Computed values

Task: estimate the DFT-r2SCAN result for the Ti-doped Σ3 (112)[1$\bar{1}$0] symmetric tilt grain boundary of fcc Ir (solute in place of Ir, solute density per area 1.38 nm⁻²) (remark: the solute's site lies off the boundary plane).
Answer: smallest distance between an titanium atom and any iridium atom 2.67 Å, QTAIM (Bader) atomic charge of the Ti solute 1.61 e and segregation-induced normal expansion of the grain boundary, relative to the undecorated boundary 0.00 Å